PBE+D3(BJ) predicts that In2AlGaSSe3 (P3m1, No. 156) (under uniaxial strain of -0.8% in the [1-100] direction) has an average strain perpendicular to the loading direction of 0.191 %. PBE predicts that CrTaS4 (Cmmm, No. 65) (under uniaxial strain of -0.75% in the [010] direction) has a net magnetization of 0.4 μB/atom. PBE+U predicts that Ho2GdAl2 (Pnnm, No. 58) has a V/N of 26 Å3/atom. PBEsol gives a freestanding sheet of W2Mo2S5Se3 (uniaxially strained in-plane by +2.4%, normal to a shortest lattice vector) (remark: doubtful) a hole effective mass (harmonic mean over directions) of 0.511 m_0.